Calculated properties

anatase TiO2 [I4_1/amd], vacancy on the titanium sublattice, charge -4, atom: Ti with 6 O at 1.80 to 2.17 Å, 2.9 Å from the defect by r²SCAN ΔSCF (remark: such values missed their lab check, which had only other elements) -> core-level Ti 2p binding-energy shift (relative to the perfect crystal) -0.77 eV, initial-state part of the Ti 2p shift (relative to the perfect crystal) -0.90 eV, final-state (screening) part of the Ti 2p shift (relative to the perfect crystal) 0.13 eV
monoclinic HfO2(010) between TiN(001) electrodes with 7.5 more O per nm², Ti atom (bonded to 4 N at 1.90 to 2.22 Å and 2 O at 2.02 to 2.31 Å; 2.6 Å from the defect's centre; in the electrode's outer plane) at an N vacancy (in the electrode's outer plane) in a stack by PBEsol ΔSCF on r²SCAN geometries (remark: atoms' shifts narrowly missed their lab check; one small model of the interface; includes a wider rearrangement of the stack; atoms move off their sites) -> core-level Ti 2p binding-energy shift (relative to the same atom without the defect) -0.54 eV, initial-state part of the Ti 2p shift (relative to the same atom without the defect) -0.46 eV, final-state (screening) part of the Ti 2p shift (relative to the same atom without the defect) -0.08 eV